Computed values

## rearranged form of fluorinated β-Ga2O3(010), with terminal F and bridging F, recoil ejection of O from the surface, kick along the outward normal to the O atom, which has 4 O-Ga bonds to the surface and lies 3.01 Å below the highest atom, 1.37 nm² cell at 0 K, one trajectory after a recoil of 11.9 eV
r2SCAN molecular dynamics results
local magnetic moment in the atomic spheres of the O at 4.58 fs: 0.00 μB
local magnetic moment in the atomic spheres of the O at 9.69 fs: 0.00 μB
local magnetic moment in the atomic spheres of the O at 15.37 fs: 0.00 μB
local magnetic moment in the atomic spheres of the O at 23.47 fs: 1.12 μB
local magnetic moment in the atomic spheres of the O at 34 fs: 1.40 μB
local magnetic moment in the atomic spheres of the O at 47.88 fs: 1.43 μB

## initially bare cubic TaN(100), then modified (added O: 10.4 per nm²), recoil ejection of O from the surface, 0.77 nm² slab at 0 K, outermost O with 2 bonds to substrate Ta, launched at 9.677 eV along the outward normal, single run
r2SCAN molecular dynamics results
local magnetic moment in the atomic spheres of the O at 5.14 fs: 0.00 μB
local magnetic moment in the atomic spheres of the O at 11.28 fs: 0.00 μB
local magnetic moment in the atomic spheres of the O at 19.58 fs: 0.93 μB
local magnetic moment in the atomic spheres of the O at 30.57 fs: 1.20 μB
local magnetic moment in the atomic spheres of the O at 44.23 fs: 1.31 μB
local magnetic moment in the atomic spheres of the O at 60.1 fs: 1.36 μB